DFT results

r2SCAN+rVV10 predicts that a surface O atom (bonded to 4 Zn; 0.1 Å below the adsorbate-free surface's top heavy atom) beside reacted NF3 (split into FN (on O) and 2 × F (on Zn)) on bare wurtzite ZnO(10-10) surface (coverage = 0.75/nm2) (remark: other products may be lower) has a shortest bond length O-Zn of 1.93 Å and a longest bond length O-Zn of 2.09 Å.